When CCHCCHO adsorbed on the Ru(10-11) surface is calculated with rev-vdW-DF2, the minimum bond length from adsorbed-species carbon to surface ruthenium is 2.07 Å, the minimum bond length from adsorbed-species oxygen to surface ruthenium is 2.08 Å, the longest C-C bond length in the adsorbate is 1.47 Å, the intramolecular C–H bond length of the adsorbed species is 1.10 Å and the intramolecular C–O bond length of the adsorbed species is 1.28 Å.